Q: What does BEEF-vdW on rev-vdW-DF2 geometries give for an ordered monolayer of the alkyne C10H18 (Si-H* + R-C≡CH → Si-CH=CHR*, R = octyl) on H-terminated Si(110) (one H per surface Si atom) (3.19 molecules per square nanometre, with 2 in the computational cell) (remark: not checked against measurements)?
A: The ΔE_rxn per molecule (vs uncoated surface + gas, negative if favourable) is -2.35 eV.

Q: What does PBE0-D3(BJ) on r²SCAN+rVV10 geometries give for the reaction Si-C + CH3OH → Si-OCH3 + H-C of one molecule with one Si-C bond in amorphous SiBCN with 8% H (modelled as Si28B24N54C8H10) (at one 1.82 Å bond picked for a low transition state, with the attacked Si bonded to 3 N and 1 C, and the leaving C to 1 B and 2 Si at angles of 106° and 133° to the bond) (remark: the same calculation in r2SCAN+rVV10 missed its lab check on reaction energies; the glass is a bond-switching model; other bonds change too; this glass's gap and easiest reactions may be those of defects; the attacked bond doesn't fully break; counted from a lower form of the glass)?
A: The overall reaction energy from the free gas molecule and guest-free glass to the product (negative if downhill) is -0.85 eV.

Task: estimate the r2SCAN result for an O atom (bonded to 1 Ga and 3 Zn; 2.97 Å from the defect) at an O vacancy (charge 0; the missing O was bonded to 1 Ga and 2 Zn; nearest metals Zn at 1.3 Å, Ga at 1.6 Å, Zn at 1.7 Å, Zn at 3.4 Å and Ga at 3.5 Å) in amorphous Ga-Zn oxide (Ga:Zn = 1:2) (remark: such values missed their lab check; a learned potential made the glass).
Answer: electric quadrupole coupling constant C_Q of the O-17 nucleus -2.02 MHz and quadrupolar asymmetry 0.48

Task: estimate the r²SCAN+rVV10 result for the ligand transfer O* + POCl3 → O-POCl2* + Cl*, which hands Cl to a top In atom (originally bonded to 5 O) on clean In₂O₃(111) slab with the bixbyite structure (1.78 nm^2 surface supercell) (remark: the ligand ends on another atom).
Answer: reaction ZPE change, ΔZPE_rxn (product minus separated reactants) 0.05 eV

Q: What does RPBE//r²SCAN+rVV10 give for a neutral Al atom on In's site in InAs(111)B-2×2 free of foreign adsorbates (periodic surface cell, 1.92 nm²) (remark: r2SCAN+rVV10 missed its lab check)?
A: The segregation energy, 6th atomic layer → 2nd atomic layer (negative = favourable) is -0.09 eV and the segregation energy from the sixth to the fourth atomic layer, negative if favourable is 0.06 eV.

Q: What does HSE06 give for a defect pair of Hf-site Ba and Hf-site Ta (Ba_Hf–Ta_Hf) in m-hafnium oxide (lowest-energy structure taken separately for each charge) (remark: not checked against measurements)?
A: The E_f(strained) − E_f(unstrained) for q = -1 at E_F = E_VBM, hydrostatic ΔV/V_0 = -1.5% is 316 meV, the E_f(strained) − E_f(unstrained) for q = -1 at E_F = E_VBM, hydrostatic ΔV/V_0 = +1.5% is -338 meV, the ΔE_form (-2% biaxial strain, (001) plane, q = -1, E_F at VBM) is 603 meV, the ΔE_form (+2% biaxial strain, (001) plane, q = -1, E_F at VBM) is -667 meV, the formation energy relative to the unstrained crystal at -1% strain under [100] uniaxial stress, charge -1, Fermi energy at the valence band edge is 140 meV and the formation energy relative to the unstrained crystal at +1% strain under [100] uniaxial stress, charge -1, Fermi energy at the valence band edge is -153 meV.

Q: What does PBEsol give for Mg in place of Mo at the MoSi₂(110) (tetragonal) / TiN(111) (Ti-terminated) coincidence interface (areal solute density 1/0.71 nm⁻², commensurate 4:9 surface cells, θ = 0.1°, ε(TiN) = 0.9%, 0.6%) (remark: the same calculation in r2SCAN missed its lab check; an idealized interface, with no sites tried inside the TiN; the conductor would break within itself first)?
A: The Rice-Wang change in work of separation per solute atom, solute on the MoSi₂ fracture surface (negative if embrittling) is -1.61 eV.

Task: estimate the r²SCAN-D4/SMD//B3LYP-D4 result for the wet-etch step in which water, helped by H₃PO₄, breaks the Si-O bond of Si(OH)F₂-OH in aqueous solution (explicit solvation by 3 further H2O, 1 mol dm⁻³ etchant, by an associative mechanism) (remark: this method missed its lab check; the change with temperature is unreliable).
Answer: per-bond log10 TST rate (rate in s⁻¹) for 1 M etchant at T = 80 °C 6.4 and per-bond log10 TST rate (rate in s⁻¹) for 1 M etchant at T = 160 °C 5.6